AM05 predicts that Ca$_4$Cd$_3$AuZn$_8$ (Cm) (remark: doubtful: it includes the strain energy of another functional's geometry) has a formation energy referenced to the Cmcm phases of CaAuZn$_2$ and CaCdZn$_2$ of 5.277 meV per atom.